DFT results

## Cd4Hg3S6Se in R3m, neutral v(S) defect (site 6 of 6), 42-atom simulation cell, with respect to the elemental phases
BLYP results
remark: doubtful: it includes the strain energy of another functional's geometry
formation enthalpy: 0.83 eV

## Ni3Cu3S8 in R-3m, neutral v(Ni) defect, 28-atom simulation cell, with respect to the elemental phases
LDA results
remark: doubtful: it includes the strain energy of another functional's geometry
formation enthalpy: 3.08 eV

## HfSn3S7Se in R3m, neutral Sn(i) defect, 24-atom simulation cell, with respect to the elemental phases
MACE-MPA-0+D3(BJ) (machine-learned potential) results
formation enthalpy: -0.16 eV

## YTiIr2Al in I-4m2, neutral v(Ir) defect, 25-atom simulation cell, with respect to the elemental phases
SevenNet-0 (machine-learned potential) results
formation enthalpy: 2.15 eV

## ScNb2Rh9 in P4/mmm, neutral N(i) defect, 48-atom simulation cell, with respect to the elemental phases
PET-OMat-S (machine-learned potential) results
formation enthalpy: 0.16 eV

## NbNi2Al3 in P4/mmm, neutral v(Nb) defect, 24-atom simulation cell, with respect to the elemental phases
SCAN results
remark: doubtful: it includes the strain energy of another functional's geometry
formation enthalpy: 2.15 eV

## Cu2Sb2Se5, neutral v(Sb) defect in a sheet, 36-atom simulation cell, with respect to the elemental phases
vdW-DF results
remark: doubtful: it includes the strain energy of another functional's geometry
formation enthalpy: 0.64 eV

## VNbW2O10 in P4mm, neutral Va(O) defect (next to 1 Nb), 28-atom simulation cell, with respect to the elemental phases
PBEsol results
remark: doubtful
formation enthalpy: 5.63 eV

## KCu4S3 in P4/mmm, neutral S(i) defect, 32-atom simulation cell, with respect to the elemental phases
HSE06 results
remark: doubtful: it includes the strain energy of another functional's geometry
formation enthalpy: 1.88 eV

## ordered InP0.75Sb0.25 in R3m, neutral P(Sb) defect, 32-atom simulation cell, with respect to the elemental phases
SevenNet-l3i5 (machine-learned potential) results
formation enthalpy: -0.43 eV

## V3Mo2Pd in P4/mmm, neutral Mo(V) defect (next to 8 Mo and 6 V), 24-atom simulation cell, with respect to the elemental phases
MACE-MPA-0 (machine-learned potential) results
formation enthalpy: 0.38 eV

## ordered Mg0.4Hg0.4Zn0.2S in Cm, neutral v(S) defect (next to 1 Hg, 1 Mg and 2 Zn), 30-atom simulation cell, with respect to the elemental phases
PBEsol results
formation enthalpy: 2.29 eV